Computed values

Compound & Theory & Enthalpy of reaction at 298 K [kJ mol⁻¹] \\
\hline
the gas-phase insertion B(CH3)3 + SiCl2 → CH3B(CH3)SiCl2CH3 & r2SCAN-D4//ωB97X-D3(BJ) & -148.0 \\